- Ge2In2STe4 (P-3m1): LDA cell volume per atom 26.4 Å³ per atom
- monoclinic NbTi2Zr3N6 (C2/m): r2SCAN cell volume per atom 11.1 Å³ per atom
- trigonal ordered Cs0.5Li2.5Bi (P3m1): B1WC cell volume per atom 27.8 Å³ per atom
- monoclinic Na2KSbSeS3 (Cm): DD-PBE0 calculated direct gap E_g,dir 3.751 eV